Simulation summary

Formula; Symmetry; Method; Mean electron mass [electron masses]
GeNa₂O₅Ti; P4/nmm, No. 129; r²SCAN; 4.60